First-principles data

amorphous In-Ga-Zn oxide (In:Ga:Zn = 1:4:1), Ga atom (neighbours O at 1.78, 1.84 and 1.95 Å; nearest metal Zn at 2.56 Å; 1.5 Å from the defect) with the most spin in its sphere at an O vacancy with one H 3.7 Å away (charge 0; as H on metal; the missing O was bonded to 3 Ga; the metals nearest to the vacant site are Ga at 1.5 Å, Zn at 2.1 Å, Ga at 2.6 Å, Ga at 3.1 Å and In at 4.0 Å) by DFT-r2SCAN (remark: not checked against measurements; a learned potential made the glass; this method's Ga and In couplings were 30 to 70% too small in two measured radicals; the isotropic part lacks core polarization; this form is never the stable one in HSE06) → ⁶⁹Ga isotropic hyperfine coupling constant 1214 MHz, principal ⁶⁹Ga hyperfine coupling constant of smallest magnitude 1140 MHz, principal value of A(⁶⁹Ga) with the second-largest magnitude 1149 MHz, principal ⁶⁹Ga hyperfine coupling constant of largest magnitude 1352 MHz